DFT results

According to r²SCAN+rVV10, TiCl4 adsorbed on bare Ge(111), with adatoms and rest atoms (2×2) (coverage 0.60 × 10¹⁴ cm⁻², molecular state) (remark: at best metastable, as a reacted form is lower in r2SCAN+rVV10) has a shortest bond from adsorbate Ti to surface Ge of 2.85 Å and a largest-magnitude change in Ti-Cl bond length on adsorption (signed) of 0.055 Å.